Simulation summary

crystal & space group & system & theory & remark & result \\
\hline
LaRh5Si2 & Immm & - & Meep, on r2SCAN & - & extinction ratio of the wire-grid polariser at a wavelength of 248 nm 23.2 dB; wire-grid transmission for the passed polarisation at 248 nm 44 % \\
SnS2 & P42/nmc & - & TASK & - & calculated energy difference ΔEg between the smallest direct and fundamental band gaps in TASK 0.04 eV \\
Hf4BN3 & R-3m & spin-orbit: if heavy & Eliashberg theory (on r2SCAN's linear response, with PBEsol's spin-orbit correction) & - & isotropic Migdal–Eliashberg critical temperature 7.1 K; anisotropic Migdal–Eliashberg critical temperature Tc (r²SCAN, SOC-corrected where applicable) 8.4 K; λep 0.74; r2SCAN logarithmically averaged phonon energy ħω_log, with the spin-orbit coupling correction if any 22.7 meV; r2SCAN electronic specific heat coefficient γ, including any spin-orbit correction 7.85 mJ/(mol K²); clean-limit λL (r2SCAN, SOC-corrected where applicable) 50 nm \\
GeSi7 & P-43m & - & Boltzmann equation in r2SCAN & - & relative coherence contribution to the lattice thermal conductivity at 300 K (BTE, r2SCAN) 0.37 %; κL,max/κL,min at 300 K (r2SCAN, BTE) 1.00; worst-direction phonon thermal conductivity kph at 300 K (Boltzmann transport, r2SCAN) 68.61 W m⁻¹ K⁻¹; mean relative phonon linewidth at 300 K (r2SCAN) 0.3 %; mean phonon thermal conductivity at 300 K calculated with the r2SCAN functional 68.61 W m⁻¹ K⁻¹ \\
orthorhombic lanthanum scandium oxide & Pnma & - & DD-r2SCANH with spin-orbit coupling & - & excess of the smallest direct bandgap over the fundamental bandgap at the DD-r2SCANH level 0.00 eV \\
Pr2Si & Pnma & - & r2SCAN meta-GGA & 4f moments left out & largest local moment 0.37 μ_B; magnetization 0.24 T; unsigned degree of spin polarisation at EF 0.00 %; energetic preference for ferromagnetism over the lowest-lying alternative ordering 22 meV per magnetic atom \\
Mg3HgTe4 & P-43m & - & Boltzmann equation in the hybrid HSE06 & - & relative weight of the Wigner coherence term in κ_lat at 300 K (BTE with the HSE06 hybrid functional) 2.89 %; κL anisotropy (max/min) at 300 K from the HSE06 phonon BTE 1.00; lattice contribution to the thermal conductivity at 300 K, minimized over direction (Boltzmann equation, HSE06 hybrid functional) 3.01 W m⁻¹ K⁻¹; average phonon broadening relative to mode frequency at 300 K from the BTE with the HSE06 hybrid functional 1.60 %; κl,avg (HSE06, T = 300 K) 3 W m⁻¹ K⁻¹ \\
Sr2Cu6As5 & I4/mmm & - & r2SCAN meta-GGA & - & theoretical density 6.68 g/cm³; energy above the lowest-energy combination of other phases 13 meV per atom; cohesive energy 3.64 eV/atom; electronic density of states at the Fermi level N(EF) 0.24 per eV per atom \\
Al2TeSe4 & I4/m & - & HSE06 hybrid DFT & - & calculated smallest valence-to-conduction band separation at the same k-point 2.68 eV; calculated electronic band gap Eg with SOC included 2.18 eV; theoretical density 4.38 g/cm³; energy above the lowest-energy combination of other phases 9 meV per atom \\
Ti2Nb3Mo4 & P-3m1 & (10-10) face & r2SCAN+rVV10 & - & surface energy 3.0 J/m^2 \\
Y2SiTe & I4_1/amd & temperature: 300, grain: 50 & Boltzmann equation in r2SCAN & without scattering by electrons; metallic, and in good metals electrons carry most of the heat; the lattice part leaves out scattering by electrons, so may be too high & lattice thermal conductivity (κxx + κyy + κzz)/3 at 300 K (r2SCAN, BTE) 11.44 W m⁻¹ K⁻¹; worst-direction phonon thermal conductivity kph at 300 K (Boltzmann transport, r2SCAN) 8.79 W m⁻¹ K⁻¹; κL,max/κL,min at 300 K (r2SCAN, BTE) 1.45; average lattice thermal conductivity at 300 K for a grain size of 50 nm (r2SCAN) 6 W m⁻¹ K⁻¹ \\
FeCo5Al4 & P4/mmm & (111) face & r2SCAN meta-GGA & - & surface energy 2.5 J/m^2 \\
BaPdAs2 & Cmcm & - & r2SCAN meta-GGA & - & highest Γ-point phonon frequency without LO–TO splitting 192 cm-1; minimum optical vibrational frequency 37 cm-1; ν(Ba) for oscillation in unison with its own images 91.3 cm-1 \\
Ge3Te4 & R-3m & - & HSE06+D3 & - & magnetic moment 0.0 μB/atom \\
ZnAl2GeN4 & Pmn2_1 & - & r2SCAN meta-GGA & - & optical dielectric constant 4.79; min. optical phonon freq. (Γ point) 141 cm-1; highest Γ-point phonon frequency including LO–TO splitting 866 cm-1 \\
In3Ga5O12 & Ia-3d & - & HSE06 hybrid DFT & - & volume per atom 11 A^3/atom \\